Computed values

Compound, System, Theory, Remark, Result
"freestanding Hf0.5Zr0.5O2 membrane with (100) faces and 5 cation layers, derived from the monoclinic P21/c polymorph", "alternately stacked hafnium and zirconium planes, uncoated", r²SCAN+rVV10, not checked against measurements, mean bond length in cation layer 1 (counted from the face with the higher vacuum level) 2.078 Å; mean bond length in cation layer 2 (counted from the face with the higher vacuum level) 2.131 Å; mean bond length in cation layer 3 (counted from the face with the higher vacuum level) 2.133 Å; mean bond length in cation layer 4 (counted from the face with the higher vacuum level) 2.148 Å; mean bond length in cation layer 5 (counted from the face with the higher vacuum level) 2.050 Å
regular As-As bond with added H near the interface of Al2O3 on As-terminated In0.5Ga0.5As(001), "depth 1.2 Å in the In0.5Ga0.5As, upper As-terminated (001) face against Al2O3, interface 1", HSE06, one site in one model; includes a wider rearrangement of the stack; not checked against measurements, binding energy (positive if bound) relative to a free H atom (charge +2 before and after) 2.32 eV; binding energy (positive if bound) relative to a free H atom (charge +1 before and after) 3.06 eV; binding energy (positive if bound) relative to a free H atom (Fermi level at the VBM of In0.5Ga0.5As) 2.88 eV; binding energy (positive if bound) relative to a free H atom (Fermi level at mid-gap of In0.5Ga0.5As) 2.62 eV; binding energy (positive if bound) relative to a free H atom (Fermi level at the CBM of In0.5Ga0.5As) 2.36 eV
dissociation of adsorbed CH3CH2CH into adsorbed CH3CH2C and H on Ir(111), -, harmonic transition-state theory on RPBE//rev-vdW-DF2, the saddle is mainly another motion than the bond's breaking, "log10 of the forward rate constant in s⁻¹ (200 °C) 12.8; log10 of the forward rate constant in s⁻¹ (300 °C) 12.7; log10 of the forward rate constant in s⁻¹ (400 °C) 12.7; log10 of the backward rate constant in s⁻¹ (300 °C, per site at unit coverages) 3.5"
gas-phase reaction PMe2(SiH3) → PMe2 + SiH3, -, ωB97M(2)//PBE0-D3(BJ), -, bond dissociation enthalpy at 298 K 289.1 kJ/mol